{"formula": "4H-SiC", "sg": "P63mc", "case": "Hf on Si's site, 4H polytype, quasi-cubic (k) Si site, neutral, 1e20 defects/cm³", "xc": "HSE06 (partly with r2SCAN force constants) + T-matrix and Boltzmann transport", "remark": "the same calculation in r2SCAN missed its lab check; from a small supercell, whose images affect the defect strongly", "average phonon-defect scattering rate at 2 THz due to the mass difference only [ns⁻¹]": 3.2, "average phonon-defect scattering rate at 3 THz due to the mass difference only [ns⁻¹]": 36, "average phonon-defect scattering rate at 4 THz due to the mass difference only [ns⁻¹]": 510, "average phonon-defect scattering rate at 6 THz due to the mass difference only [ns⁻¹]": 140, "average phonon-defect scattering rate at 8 THz due to the mass difference only [ns⁻¹]": 63, "average phonon-defect scattering rate at 12 THz due to the mass difference only [ns⁻¹]": 68}